Simulation summary

tetragonal Mn2IrPt9 (P4/mmm) by r2SCAN → electrons per atom (filled shells, Mn 3d) 5.5, band centre from the Fermi level (filled shells, Mn 3d) -2.91 eV, electrons per atom (filled shells, Ir 5d) 7.9, band centre from the Fermi level (filled shells, Ir 5d) -3.10 eV, electrons per atom (filled shells, Pt 5d) 9.0, band centre from the Fermi level (filled shells, Pt 5d) -3.57 eV
monoclinic Ta2Nb4In3C3 (C2/c) by r2SCAN → energy of formation -0.51 eV per atom
monoclinic PbGaCl3 (C2/m) by r2SCAN shifted to the HSE06 gap with spin–orbit coupling → refractive index at 589 nm (at 6° from a) 2.19, refractive index at 589 nm (along b) 2.21, refractive index at 589 nm (nearly perpendicular to the ab plane) 2.24
orthorhombic ZrRhSi (Pnma) by r2SCAN → mean Bader charge (Zr) 1.63 e, mean Bader charge (Rh) -1.23 e, mean Bader charge (Si) -0.40 e